Calculated properties

Calculations on Hg2Zn2Se3Te (P-4m2) with WC (remark: without LO-TO splitting) yield a highest zone-center phonon frequency of 216 cm-1.